Calculated properties

A surface O atom (bonded to 2 Si; 2.9 Å below the surface's top heavy atom; one of 8 alike) of low-cristobalite SiO₂ (101) facet terminated by single silanols at 4.9/nm² was studied in r2SCAN on r2SCAN+rVV10 geometries, where its Bader charge on O in the ground state equals -1.62 e and its Bader charge on core-ionised O, counting the hole's positive charge equals -0.90 e.